DFT results

C16H36I8N4O4Pb3 (space group P-1) by r2SCAN+rVV10 shifted to the HSE06 gap -> onset of direct absorption at 1 per μm 3.92 eV, theoretical onset above band gap 0.07 eV, onset of direct absorption at 10 per μm 4.19 eV, direct absorption at 589 nm 0.00 per μm, efficiency of an ideal solar cell 0.5 μm thick by direct absorption 0.1 %
K3Y3TiSe8 (space group No. 166) by r2SCAN+rVV10 -> nearest neighbours (Ti–Se) 2.63 Å, nearest neighbours (Y–Se) 2.84 Å, nearest neighbours (K–Se) 3.24 Å
YCo2SiP (space group No. 107) by HSE06 hybrid DFT -> theoretical band gap 0.0 eV
HfTa2Ru3 (space group No. 65) by r2SCAN meta-GGA -> formation energy -0.5 eV per atom
Nb4SiC2As (space group P-6m2) by r2SCAN meta-GGA -> width of hyperbolic range 0.00 eV, mean interband ε2 from 800 to 2500 nm 34
Mg8In3 (space group No. 12) by r2SCAN meta-GGA -> theoretical band gap 0.0 eV
La3Ru2Zn9 (space group No. 71) by r2SCAN meta-GGA -> states at the Fermi level per eV per atom of its element (La 5d) 1.08, states at the Fermi level per eV per atom of its element (La 4f) 0.12, states at the Fermi level per eV per atom of its element (Ru 4d) 0.91, states at the Fermi level per eV per atom of its element (Zn 3d) 0.015
Hf2NiP2 (space group P63/mmc) by r2SCAN meta-GGA -> mean interband ε2 from 800 to 2500 nm 36
La4RhGe (space group No. 15) by r2SCAN meta-GGA -> states at the Fermi level 0.73 per eV per atom
CrTaO4 (space group C2/m) by HSE06 hybrid DFT -> sizes of the largest moments within atomic spheres (Cr) 2.40 μB
ScAgAl (space group No. 187) by r2SCAN meta-GGA -> colour CIELAB (L*) 77, colour CIELAB (a*) 4, colour CIELAB (b*) 7, colour CIELAB (C*) 8
Na3LiPb2O6 (space group No. 12) by r2SCAN shifted to the HSE06 gap -> refractive index at 589 nm (perpendicular to the ab plane) 2.01, refractive index at 589 nm (along b) 2.10, refractive index at 589 nm (along a) 2.11
Sr3Cr2ZrO9 (space group No. 5) by r2SCAN+U shifted to the HSE06 gap -> theoretical onset above band gap 0.23 eV, onset of direct absorption at 10 per μm 2.71 eV, direct absorption at 589 nm 0.00 per μm, efficiency of an ideal solar cell 0.5 μm thick by direct absorption 9.7 %
PdSiS (space group Pca21) by r2SCAN shifted to the HSE06 gap -> refractive index at 589 nm (along a) 4.77, refractive index at 589 nm (along b) 5.49, refractive index at 589 nm (along c) 5.10
CsPbYI6 (space group P312) by r2SCAN+rVV10 -> nearest neighbours (Y–I) 3.04 Å, nearest neighbours (Pb–I) 3.21 Å, nearest neighbours (Cs–I) 3.75 Å
Ta3NbRu2 (space group No. 65) by r2SCAN meta-GGA -> elastic constant (C11) 381 GPa, elastic constant (C12) 199 GPa, elastic constant (C13) 160 GPa, elastic constant (C22) 373 GPa, elastic constant (C23) 155 GPa, elastic constant (C33) 422 GPa
Sc3Mg2Al (space group No. 164) by r2SCAN meta-GGA -> field gradient Vzz (Mg) -0.02 ×10²¹ V/m², field gradient Vzz (Al) 0.19 ×10²¹ V/m², field gradient's asymmetry (Al) 0.00, quadrupole coupling size (Al) 0.674 MHz, highest NQR line (Al) 0.202 MHz
Mn6FePt (space group P4/mmm) by r2SCAN meta-GGA -> wavelength (dip in reflectance) 480 nm, reflectance (dip in reflectance) 51 %
La5Mg4Ag (space group No. 123) by r2SCAN meta-GGA -> volume 31 Å³ per atom
Pa2InSb3 (space group No. 115) by r2SCAN+rVV10 -> formation energy -0.6 eV per atom
Mn2Pd3Pt3 (space group Pmmm) by r2SCAN meta-GGA -> states at Fermi level with spin-orbit coupling 0.83 per eV per atom
Ca6In2ON (space group Fm-3m) by r2SCAN meta-GGA -> permittivity at 633 nm (ε1) 4.8, permittivity at 633 nm (ε2) 3.0
Ca2Au3Al2 (space group No. 63) by r2SCAN meta-GGA -> plasma frequency 3.69 eV, rms Fermi velocity 5.66 ×10⁵ m/s, resistivity times mean free path 23.0 ×10⁻¹⁶ Ω m², lowest plasma frequency 2.96 eV, highest plasma frequency 4.70 eV, resistivity times mean free path along best axis 15.4 ×10⁻¹⁶ Ω m²
Dy3Ni19B10 (space group No. 12) by r2SCAN meta-GGA -> plasma frequency 2.05 eV, rms Fermi velocity 1.77 ×10⁵ m/s, resistivity times mean free path 22.6 ×10⁻¹⁶ Ω m², lowest plasma frequency 1.86 eV, highest plasma frequency 2.18 eV, resistivity times mean free path along best axis 20.2 ×10⁻¹⁶ Ω m²
LiMoF6 (space group No. 12) by r2SCAN+U -> other spins edge below the valence band top 2.97 eV, other spins edge above the conduction band bottom 0.54 eV
CaFe2O4-type CaCo2O4 by r2SCAN+U -> formation energy -1.8 eV per atom
K2TlTaTe4 (space group No. 82) by r2SCAN + spin-orbit coupling -> valence spin splitting 98 meV, conduction spin splitting 0.00 meV, conduction spin splitting coefficient α 0.14 eV Å
Fr2KGdF6 (space group P-1) by r2SCAN meta-GGA -> sizes of spin moments (with spin-orbit coupling, Gd) 6.80 μB, net spin moment (with spin-orbit coupling) 6.97 μB per formula unit
Rh5CuAl4 (space group No. 123) by r2SCAN meta-GGA -> absorption of a small sphere in water (400 to 700 nm) 17 μm²/μm³, absorption of a small sphere in water (700 to 1350 nm) 5.4 μm²/μm³
CaTiN2 (space group No. 33) by HSE06 hybrid DFT -> theoretical least direct gap 3.16 eV, theoretical band gap with spin-orbit coupling 3.10 eV
Tl3MnCr2S6 (space group No. 12) by r2SCAN meta-GGA -> sizes of spin moments (with spin-orbit coupling, Mn) 3.82 μB, sizes of spin moments (with spin-orbit coupling, Cr) 2.83 μB, net spin moment (with spin-orbit coupling) 10.00 μB per formula unit
LaRh2Sb2 (space group No. 129) by r2SCAN meta-GGA -> field gradient Vzz (La) 1.76 ×10²¹ V/m², field gradient's asymmetry (La) 0.00, quadrupole coupling size (La) 8.75 MHz, highest NQR line (La) 1.88 MHz